With r2SCAN, we obtain for monoclinic Sc₃AuN (scandium gold nitride) in C2/c a real relative permittivity (n² − k²) at 633 nm of 5.4 and an imaginary part of the dielectric constant at a wavelength of 633 nm of 11.
Calculations on cubic Nb₆VSn intermetallic in Pm-3 with r2SCAN yield a real relative permittivity (n² − k²) at 633 nm of -6.8 and an imaginary part of the dielectric constant at a wavelength of 633 nm of 29.
With r2SCAN, we obtain for monoclinic MgAg₄Ga₃ intermetallic in C2/m a real relative permittivity (n² − k²) at 633 nm of -24 and an imaginary part of the dielectric constant at a wavelength of 633 nm of 18.
Calculations on trigonal La₂Pd₆Ga intermetallic in P-3m1 with r2SCAN yield a real relative permittivity (n² − k²) at 633 nm of 6.6 and an imaginary part of the dielectric constant at a wavelength of 633 nm of 21.